Calculated properties

compound  symmetry  theory  remark  magnetic moment [μB per atom]
V₂IrCo  R3̄m  HSE06  not the ground state  0.52